First-principles data

With rev-vdW-DF2, we obtain for YSI [Pmmn] a min. optical phonon freq. at Γ (imag. as negative) of 38.26 cm-1.
Calculations on Mg3ZnSe3Te [Pm] with PBEsol yield a computed direct gap E$_{g}$,dir of 1.879 eV.